At the DFT-PBEsol level, B4Co3Fe (Pm, No. 6) (-0.75% uniaxial strain along [010]) shows a theoretical band gap of 0.00 eV.

At the DFT-PBEsol level, Hf3N4Y2 (P-3m1, No. 164) (on the lattice of Sc2Hf3N4) shows a theoretical band gap of 0.00 eV.

According to DFT-PBEsol, Bi2O2S (Pnnm, No. 58) (+0.5% biaxial strain in the (100) plane) has a theoretical band gap of 0.78 eV.

According to HSE06+D3, C12H12N2Se2 (P-1, No. 2) has a theoretical band gap of 3.04 eV.